At the r²SCAN level, the (1 1 1) facet of Mn-Pt compound Mn3Pt [P-4m2] (terminated by Mn3Pt over Mn3Pt) shows an isotropic surface stress f (tensile positive) of 1.2 N/m. At the HSE level, the (0 0 1) facet of Sb3AsSe6 [P2_1/m] (terminated by Se over Sb and Se, from the bulk band edges) shows an ionization potential (IP) of 4.98 eV. According to HSE, the (001) surface of NdSF [P4/nmm] (ending in S over Nd, from the bulk band edges) (remark: 4f levels left out) has a CBM depth below vacuum of 4.90 eV. At the r²SCAN level, the (1 1 0) facet of antiperovskite SnFe3C [Pm-3m] (terminated by 2 Fe over FeSnC) shows an electron work function of 4.01 eV. According to HSE, the (1 0 1) facet of MgCu2GeSe4 [I-42m] (terminated by Se over Ge, from the bulk band edges) has an ionization potential (IP) of 5.93 eV. According to r2SCAN with HSE06 band edges, nitrogen incorporated on the oxygen sublattice in SrTiO3 (strontium titanium trioxide) [Imma] (site 8g at 0.25 0.51 0.25, in the growth that favours it most) (remark: further charges may be stable; By its imaginary polar vibration the perfect crystal would distort at 0 K, and these numbers are for the undistorted form) has an E_form at the VBM (q = +3) of -2.07 eV, an E_form at the VBM (q = +2) of -0.96 eV, an E_form at the VBM (q = +1) of 0.83 eV, an E_form at the VBM (q = 0) of 2.15 eV and an E_form at the VBM (q = -1) of 3.54 eV. According to r2SCAN with HSE06 band edges, phosphorus incorporated on the sulfur sublattice in Sc2S3 (discandium trisulfide) [Fddd] (site 32h at 0.12 0.37 0.21, in the growth that favours it most) (remark: further charges may be stable) has an E_form at the VBM (q = +3) of -0.41 eV, an E_form at the VBM (q = +2) of 0.85 eV, an E_form at the VBM (q = +1) of 1.02 eV, an E_form at the VBM (q = 0) of 1.69 eV and an E_form at the VBM (q = -1) of 2.48 eV. At the r2SCAN+rVV10 with HSE06 band edges level, Sc on Mg's site in AgMg2AlSe4 [I-42m] (remark: further charges may be stable) shows an emission linewidth at room temperature for hole capture by the 0 charge state of 0.30 eV. At the r²SCAN level, the (1 1 0) facet of magnesium tantalum nitride Mg2TaN3 [Cmc2_1] (terminated by MgN over MgTaN, from the bulk band edges) shows an ionization potential (IP) of 5.10 eV. According to r²SCAN, a random alloy of Y0.1In0.9TaO4 [P2/c] has a mixing enthalpy ΔH_mix of 4.5 meV per atom, an enthalpic interaction parameter of 0.302 eV per shared site, a crystallographic density Dx of 8.13 g/cc and a (V − V_Vegard)/V_Vegard of 0.4 %. According to HSE, the lithium nickel chloride LiNiCl4 [P-1] has a theoretical monolayer bandgap Eg of 1.58 eV. According to r2SCAN+rVV10, BiSbI6 [C2] has a ΔEf of -0.44 eV atom⁻¹.